r2SCAN+rVV10 with independent particles and G0W0's gap, at 237 nm run on monoclinic Li3PO2S2 (#14), gap: G0W0, wavelength: 237, thickness: 500 finished: real part of the refractive index at 237 nm (provided the direct gap exceeds the photon energy) = 2.06, Δn at 237 nm (for hν < direct Eg) = 0.223